First-principles data

Task: estimate the r2SCAN+D3(BJ) result for W2Mo2S5Se3 (Cm).
Answer: E_f -0.89 eV atom⁻¹

Q: What does DFT (PBE) give for HgSc3NaSb3As (R3m, #160)?
A: The E_f is -0.36 eV atom⁻¹.

Q: What does DFT (PBEsol) give for Ni12PtCoMn2 (I4/mmm, #139)?
A: The E_f is -0.04 eV atom⁻¹.

Q: What does PET-OMAD-S+D3(BJ) (machine-learned potential) give for ordered In0.5Ga0.25Al0.25Sb (Cm, #8)?
A: The E_f is -0.01 eV atom⁻¹.